At the r2SCAN level, a neutral Mg vacancy defect (next to 10 Mg and 2 Sn) in Mg$_{14}$NiSn (space group P$\bar{6}$m2, #187) (32-atom supercell) shows a N(E) within ~0.4 eV of E$_F$ of 0.373 states/eV per atom.
According to HSE06, a neutral Ge vacancy defect (site 3 of 4) in Ge$_4$Bi$_3$InTe$_{10}$ (space group Pm, #6) (36-atom supercell) (remark: doubtful: the average over energy may be far from the value at the Fermi level itself, and can even change the other way) has a N(E) within ~0.4 eV of E$_F$ of 0.208 states/eV per atom.
According to HSE06, IrAu$_8$ (space group I4/mmm, #139) has a N(E) within ~0.4 eV of E$_F$ of 0.399 states/eV per atom.
According to HSE06, Zn at the In position (site 2 of 2) in ordered In$_{0.5}$Ga$_{0.5}$Sb (space group C222, #21) (1 of 9 replaced) (remark: doubtful: the cells may differ in a second way, such as a distortion that only some of them made, so their differences needn't come from the stated change) has a N(E) within ~0.4 eV of E$_F$ of 0.364 states/eV per atom.
At the OFR2 level, B at the C position (site 2 of 2) in Ti$_4$C$_3$O (space group Cmmm, #65) (1 of 12 replaced) shows a N(E) within ~0.4 eV of E$_F$ of 0.319 states/eV per atom.
At the r2SCAN level, neutral antisite Cu on the Pt sublattice in Pt$_2$Pd$_9$Cu (space group P4/mmm, #123) (48-atom supercell) shows a N(E) within ~0.4 eV of E$_F$ of 1.429 states/eV per atom.
At the HSE06+D3(BJ) level, Hf3TaS7Se (space group P3m1) shows a N(E) within ~0.4 eV of E$_F$ of 0.179 states/eV per atom.
At the r2SCAN level, Ca substituting for La in LaVNiP2 (space group I-4m2) (1 in 5) shows a N(E) within ~0.4 eV of E$_F$ of 0.424 states/eV per atom, a spin polarization near E$_F$ of 36.36 %, a total spin moment per cell of 8.896 μ_B and a maximum site-projected spin moment of 1.482 μ_B.
According to SOGGA, a neutral C interstitial defect in HfZn$_8$ (space group I4/mmm, #139) (27-atom supercell) has a N(E) within ~0.4 eV of E$_F$ of 0.322 states/eV per atom.
At the PBEsol level, NbNi$_5$ (space group F$\bar{4}$3m, #216) shows a N(E) within ~0.4 eV of E$_F$ of 0.978 states/eV per atom, a VRH shear modulus G of 115.9 GPa, an E$_{Hill}$ of 299.3 GPa, a second-order elastic constant C$_{11}$ of 376.3 GPa, a second-order elastic constant C$_{12}$ of 169.5 GPa and a second-order elastic constant C$_{44}$ of 125.2 GPa.
At the HSEsol level, vanadium at the Mo position (next to 4 Nb and 4 W) in Nb$_3$W$_2$Mo$_4$ (space group P$\bar{3}$m1, #164) (1 of 16 replaced) shows a N(E) within ~0.4 eV of E$_F$ of 0.439 states/eV per atom.
At the r2SCAN+SOC level, Ga substituting for Si in Al5Si (space group P31m) (1 in 12) shows a N(E) within ~0.4 eV of E$_F$ of 0.403 states/eV per atom.
At the HSEsol level, Au at the W position in β-WP$_2$ (1 of 12 replaced) shows a N(E) within ~0.4 eV of E$_F$ of 0.125 states/eV per atom.
According to HSE06, F substituting for N in Ti2AlN (space group P63/mmc) (1 in 8) has a N(E) within ~0.4 eV of E$_F$ of 0.340 states/eV per atom.
At the rSCAN level, Ti$_2$SiAs$_3$ (space group P$\bar{4}$m2, #115) shows a N(E) within ~0.4 eV of E$_F$ of 0.316 states/eV per atom.
At the optB88-vdW level, Sc4GeTeSe2 (space group P2/m) shows a N(E) within ~0.4 eV of E$_F$ of 0.461 states/eV per atom.
At the r2SCAN+SOC level, Ti$_3$Ru$_4$Al (space group Pmmm, #47) shows a N(E) within ~0.4 eV of E$_F$ of 0.391 states/eV per atom.
According to rVV10, neutral antisite Zr on the Sn sublattice in Zr$_6$RhSn (space group Pm$\bar{3}$, #200) (32-atom supercell) has a N(E) within ~0.4 eV of E$_F$ of 1.213 states/eV per atom.
According to HSE06, Ca2Pd4AlGe3 (space group P-4m2) has a N(E) within ~0.4 eV of E$_F$ of 0.407 states/eV per atom.
At the r2SCAN level, Zn at the Mn position (site 1 of 2) in RuMn$_3$S$_6$ (space group R$\bar{3}$, #148) (1 of 9 replaced) (remark: not the ground state) shows a N(E) within ~0.4 eV of E$_F$ of 0.382 states/eV per atom, a spin polarization near E$_F$ of 85.32 %, a total spin moment per cell of 28 μ_B and a maximum site-projected spin moment of 3.873 μ_B.
According to PBEsol, neutral antisite Se on the Te sublattice in CdZn$_2$SeTe$_2$ (space group C222, #21) (24-atom supercell) has a N(E) within ~0.4 eV of E$_F$ of 0.051 states/eV per atom.
According to PBEsol, a neutral Al vacancy in Zr6FeAl2 (space group P-62m) (27-atom cell) has a N(E) within ~0.4 eV of E$_F$ of 1.127 states/eV per atom.
At the HSE06 level, a neutral Ta vacancy defect in TaNb$_2$Si$_2$ (space group P4/mbm, #127) (30-atom supercell) shows a N(E) within ~0.4 eV of E$_F$ of 0.327 states/eV per atom.
According to r2SCAN, Mo at the Ti position (site 1 of 2) in Ti$_4$SnC$_2$Se (space group P$\bar{6}$m2, #187) (1 of 16 replaced) has a N(E) within ~0.4 eV of E$_F$ of 0.433 states/eV per atom.